Simulation summary

r2SCAN on r2SCAN+rVV10 geometries gives an O–H⁺ bonded proton at the (100)-plane 180° domain wall in Pca2₁ orthorhombic Hf$_{0.5}$Zr$_{0.5}$O$_2$ (with the tetragonal pattern reversed and the polar layers in register, cations ordered in planes that alternate along c, charge +1, defect at (0.25, 0.75, 0.25) of the non-polar parent's cell, 3-fold O site, one defect per 51 Å² of wall, wall moving with oxygen crossing the cation plane) (remark: not checked against measurements) a barrier to domain-wall motion in the defect-free reference, same wall area of 0.105 eV. PBEsol on r2SCAN+rVV10 geometries gives substitutional Y on the Hf site with a paired O vacancy at the 180° domain boundary on the (100) plane in polar Pca2₁ HfO$_2$ (with the tetragonal pattern kept and the polar layers in register, charge +1, defect at (0, 0, 0) and (0.25, -0.25, -0.25) of the non-polar parent's cell, 3-fold O site, one defect per 51 Å² of wall, wall moving with oxygen staying in its cation tetrahedron) (remark: not checked against measurements; depends on the cell's width) a barrier to domain-wall motion in the defect-free reference, same wall area of 0.321 eV. r2SCAN on r2SCAN+rVV10 geometries gives substitutional La on the Hf site with a paired O vacancy at the 180° domain boundary on the (100) plane in polar Pca2₁ HfO$_2$ (with the tetragonal pattern reversed and the polar layers in register, charge +1, defect at (0, 0, 0) and (0.25, -0.25, 0.25) of the non-polar parent's cell, 3-fold O site, one defect per 51 Å² of wall, wall moving with oxygen crossing the cation plane) (remark: not checked against measurements) a barrier to domain-wall motion in the defect-free reference, same wall area of 0.090 eV. r2SCAN+rVV10 predicts that La in place of Hf at the 180° domain wall on (010) in polar orthorhombic (Pca21) Hf0.5Zr0.5O2 (with the tetragonal pattern reversed and the polar layers in register, which is locally Pbca, cations ordered in planes that alternate along c, at +1% biaxial strain across the polar axis, charge -1, defect at (0, 0, 0) of the non-polar parent's cell, one defect per 53 Å² of wall, wall moving with oxygen crossing the cation plane) (remark: not checked against measurements) has a barrier to domain-wall motion in the defect-free reference, same wall area of 0.780 eV.